First-principles data

With r²SCAN, we obtain for tetragonal CoPtCu (I4mm, #107) (remark: doubtful: it includes the strain energy of another functional's geometry) an energy of formation of -0.03 eV/atom.
With MACE-MPA-0 (machine-learned potential), we obtain for tetragonal YRhPO (P4/nmm, #129) a bulk modulus of 115 GPa.
Calculations on the rhombohedral CoPt2Cu2(11-20) surface (R3m, #160) (4.0 Å film) with r²SCAN yield a net moment of 0.60 μB/atom.
With PET-MAD-S 1.6 (machine-learned potential), we obtain for a neutral V_La center in monoclinic LaRhSi2 (P2_1/m, #11) (32-atom cell, from the pure elements) a defect formation energy of 3.83 eV.
Calculations on rhombohedral SrMo15 (R-3m, #166) (close pair) with rev-vdW-DF2 (remark: doubtful: it includes the strain energy of another functional's geometry) yield an interaction energy of the pair (negative for attraction) of -0.686 eV.
With PBEsol, we obtain for an In_Al center (next to 4 Co and 4 Fe) in tetragonal Fe3CoAl4 (P4/mmm, #123) (1 in 16) a density of states within about 0.4 eV of the Fermi level of 0.947 states/eV per atom, a spin polarisation near the Fermi level of -51.21 %, a net spin moment of the cell of 7.69 μB and a largest spin moment on one atom of 0.731 μB.
Calculations on an As_O center (1-fold site) in a sheet of ZrW2O8 (1 in 24) with optPBE-vdW (remark: doubtful) yield an ionization energy of 6.75 eV.
With PBEsol, we obtain for the monoclinic PdCo3SiGe3(010) surface (Cm, #8) (7.1 Å film) a work function of 4.74 eV.
With MS-B86bl, we obtain for the (010) surface of Ge3SiC (Cm) (7.3 Å film) an electron affinity of 4.33 eV.
Calculations on the tetragonal FePd3(100) surface (I4/mmm, #139) (3.8 Å film) with HSE06 yield a net moment of 1.14 μB/atom.
Calculations on the (010) surface of TaV5C6 (C2/m) (8.9 Å film) with PBEsol yield a density of states within about 0.2 eV of the Fermi level of 0.509 states/eV per atom.
With rev-vdW-DF2, we obtain for a Ti_Zr center (13-fold site) in monoclinic Zr5Ru (C2/m, #12) (1 in 30) (remark: doubtful: it includes the strain energy of another functional's geometry) a substitution energy of 0.26 eV.
With r²SCAN+D3(BJ), we obtain for a neutral V_Zn center in tetragonal LiZn2GaO4 (I-42m, #121) (32-atom cell) a computed widest gap near the Fermi level of 2.062 eV and a computed gap between filled and empty levels of 0.227 eV.
Calculations on the (10-10) surface of CdCN2 (R-3m) (5.1 Å film) with LDA yield a work function of 5.11 eV.
Calculations on the cubic Li2O(110) surface (Fm-3m, #225) (14.6 Å film) with PBEsol+D3(BJ) (remark: doubtful: it includes the strain energy of another functional's geometry) yield a surface energy of 1.60 J/m2.
Calculations on Y2Ni2Te (P-6m2) with HSE06 (remark: doubtful: it includes the strain energy of another functional's geometry) yield an energy of formation of -0.85 eV/atom.
Calculations on a neutral V_Mo center (next to 6 S) in orthorhombic TiMo3S6Se2 (Pmm2, #25) (24-atom cell) with LDA (remark: doubtful: the cell, or its vacuum, may be too small for this result) yield a density of states within about 0.4 eV of the Fermi level of 0.214 states/eV per atom.
Calculations on a Li_Hf center in OII-HfO2 (1 in 8) with DSH yield a computed widest gap near the Fermi level of 2.993 eV and a computed gap between filled and empty levels of 0.000 eV. In the lab, undoped HfO2 (phase not stated) shows a band gap of 6.0 eV.
Calculations on cubic Cs3CoH6 (Fm-3m, #225) with PBEsol yield a computed band gap of 1.61 eV.
Calculations on the (100) surface of MnFeAl2 (I-4m2) (5.4 Å film) with HISS yield a net moment of 1.59 μB/atom.
Calculations on a neutral V_In center in monoclinic Ba2In2O5 (C2/c, #15) (36-atom cell, from the pure elements) with vdW-DF2 (remark: doubtful: it includes the strain energy of another functional's geometry) yield a defect formation energy of 5.89 eV.
Calculations on the (100) surface of Ir4CuGa3 (I4/mmm) (8.5 Å film) with r²SCAN yield a density of states within about 0.2 eV of the Fermi level of 0.516 states/eV per atom.
With HSE06, we obtain for tetragonal ordered Cs1.5Rb0.5S (P-4m2, #115) a lattice constant a of 5.713 Å and a lattice constant c of 8.078 Å.
With HSE06, we obtain for Sr substituting for Mo in beta-MoGe2 (I4/mmm) (1 in 9) a density of states within about 0.4 eV of the Fermi level of 0.207 states/eV per atom.